Calculated properties

initially bare diamond(100), with symmetric dimers (2×1), after adsorbing 15.8 Cl per nm² (1.01 nm² cell) was studied in r2SCAN+rVV10 (remark: a rebuilt layer, which a real surface needn't reach; r2SCAN+rVV10's magnetism here may be an artefact), where its mean Bader charge (added Cl bonded to 1 C) equals -0.19 e and its mean Cl-C bond length (added Cl bonded to 1 C) equals 1.766 Å. (001)-oriented anatase-phase TiO2 with HF adsorbed on its previously bare surface at an areal density of 5.5 nm⁻² (surface unit cell of 1.28 nm²) was studied in r2SCAN+rVV10 (remark: a rebuilt layer, which a real surface needn't reach; the starting surface has a lower form), where its mean Bader charge (added F bonded to 1 Ti) equals -0.69 e and its mean F-Ti bond length (added F bonded to 1 Ti) equals 1.832 Å. Within r2SCAN+rVV10, initially bare GaN(10-10), after replacing 6.1 N per nm² by 3 F each (0.99 nm² cell) (remark: a rebuilt layer, which a real surface needn't reach) is found to have a mean Bader charge (added F bonded to 2 Ga) of -0.75 e and a mean F-Ga bond length (added F bonded to 2 Ga) of 1.943 Å. Within r2SCAN+rVV10, hydroxylated α-Al2O3(1-102), with 4.1 terminal OH and 4.1 bridging OH per nm², after adsorbing 6.6 HF per nm² (surface unit cell of 1.22 nm²) (remark: a rebuilt layer, which a real surface needn't reach; the starting surface has a lower form) is found to have a mean Bader charge (added H bonded to 1 O) of 0.62 e and a mean H-O bond length (added H bonded to 1 O) of 0.974 Å. the W(100) surface carrying 15.0 adsorbed fluorine atoms per nm², with no termination before adsorption (surface unit cell of 0.80 nm²) was studied in r2SCAN+rVV10 (remark: r2SCAN+rVV10's magnetism here may be an artefact), where its mean Bader charge (added F bonded to 2 W) equals -0.68 e and its mean F-W bond length (added F bonded to 2 W) equals 2.093 Å. initially bare AlN(10-10), after adsorbing 13.0 Cl per nm² (0.93 nm² cell) was studied in r2SCAN+rVV10 (remark: a rebuilt layer, which a real surface needn't reach), where its mean Bader charge (added Cl bonded to 1 Al) equals -0.81 e and its mean Cl-Al bond length (added Cl bonded to 1 Al) equals 2.113 Å. the previously adsorbate-free (110) face of rutile-structure SnO2 in which 2 fluorine atoms take the place of each of 3.1 oxygen atoms per nm² (surface unit cell of 1.29 nm²) was studied in r2SCAN+rVV10 (remark: sensitive to the slab's thickness), where its mean Bader charge (added F bonded to 2 Sn) equals -0.73 e and its mean F-Sn bond length (added F bonded to 2 Sn) equals 2.088 Å. Within r2SCAN+rVV10, hydroxyl-terminated monoclinic-phase ZrO2(001) carrying 7.5 bridging OH groups per nm², after 5.6 OH groups per nm² were each replaced by one Cl (surface unit cell of 1.07 nm²) is found to have a mean Bader charge (added Cl bonded to 2 Zr) of -0.69 e and a mean Cl-Zr bond length (added Cl bonded to 2 Zr) of 2.633 Å. sulfur-modified NiSi(010) (initially bare, 3.5 adsorbed S/nm², Pnma indexing with b as the smallest lattice constant) (surface unit cell of 1.13 nm²) was studied in r2SCAN+rVV10 (remark: a rebuilt layer, which a real surface needn't reach; the starting surface has a lower form), where its mean Bader charge (added S bonded to 1 Ni and 2 Si) equals -1.18 e, its mean S-Ni bond length (added S bonded to 1 Ni and 2 Si) equals 2.431 Å and its mean S-Si bond length (added S bonded to 1 Ni and 2 Si) equals 2.224 Å. the Pd(111) surface carrying 5.1 adsorbed bromine atoms per nm², with no termination before adsorption (surface unit cell of 0.79 nm²) was studied in r2SCAN+rVV10 (remark: its electronic state is in doubt; r2SCAN+rVV10's magnetism here may be an artefact), where its mean Bader charge (added Br bonded to 3 Pd, in an fcc hollow) equals -0.28 e and its mean Br-Pd bond length (added Br bonded to 3 Pd, in an fcc hollow) equals 2.569 Å. C54-type TiSi2(001), clean and reconstructed, after F adsorption at 5.1 nm⁻² (surface unit cell of 1.57 nm²) was studied in r2SCAN+rVV10 (remark: a rebuilt layer, which a real surface needn't reach), where its mean Bader charge (added F bonded to 1 Ti) equals -0.65 e and its mean F-Ti bond length (added F bonded to 1 Ti) equals 1.778 Å. the Ru(10-10) surface carrying 26.2 adsorbed hydrogen atoms per nm², with no termination before adsorption (surface unit cell of 0.92 nm²) was studied in r2SCAN+rVV10 (remark: r2SCAN+rVV10's magnetism here may be an artefact), where its mean Bader charge (added H bonded to 1 Ru) equals -0.08 e and its mean H-Ru bond length (added H bonded to 1 Ru) equals 1.595 Å. Within r2SCAN+rVV10, the clean TiO2-terminated tetragonal SrTiO3(001) surface after substitution of 5.0 O nm⁻² by 2 F each (surface unit cell of 1.21 nm²) (remark: a rebuilt layer, which a real surface needn't reach; the slab may be too thin) is found to have a mean Bader charge (added F bonded to 2 Sr and 2 Ti, with at least one of those over 0.6 Å above it) of -0.81 e, a mean F-Sr bond length (added F bonded to 2 Sr and 2 Ti, with at least one of those over 0.6 Å above it) of 2.628 Å and a mean F-Ti bond length (added F bonded to 2 Sr and 2 Ti, with at least one of those over 0.6 Å above it) of 2.136 Å. Ge(111), with one Cl on each top Ge atom, after adsorbing 9.6 Cl per nm² (1.25 nm² cell) was studied in r2SCAN+rVV10 (remark: a rebuilt layer, which a real surface needn't reach), where its mean Bader charge (added Cl bonded to 1 Ge) equals -0.52 e and its mean Cl-Ge bond length (added Cl bonded to 1 Ge) equals 2.160 Å. the Co(0001) surface carrying 9.5 adsorbed hydrogen atoms per nm², with no termination before adsorption (surface unit cell of 0.63 nm²) was studied in r2SCAN+rVV10, where its mean Bader charge (added H bonded to 3 Co, in an fcc hollow) equals -0.34 e and its mean H-Co bond length (added H bonded to 3 Co, in an fcc hollow) equals 1.734 Å. Within r2SCAN+rVV10, the Rh(111) surface carrying 16.1 adsorbed sulfur atoms per nm², with no termination before adsorption (surface unit cell of 0.75 nm²) (remark: a rebuilt layer, which a real surface needn't reach; r2SCAN+rVV10's magnetism here may be an artefact) is found to have a mean Bader charge (added S bonded to 4 Rh) of -0.37 e and a mean S-Rh bond length (added S bonded to 4 Rh) of 2.340 Å. Within r2SCAN+rVV10, a MoS2 nanosheet one layer thick, carrying 1.4 H adatoms per square nanometre (surface unit cell of 1.40 nm²) is found to have a mean Bader charge (added H bonded to 1 S) of -0.01 e and a mean H-S bond length (added H bonded to 1 S) of 1.391 Å.